Computed values

[DFT (PBE)] (110) Fe2PtPd surface in Pmmm, 6.6 Å thick film: net magnetic moment = 1.73 μB/atom
[DFT (PBEsol)] FeCo2Ni5 in Pm: net magnetic moment = 1.11 μB/atom